DFT results

Compound	Symmetry	System	Method	Volume [Å³/atom]
C4F12P2	P-1	at 1 GPa	rVV10	12.5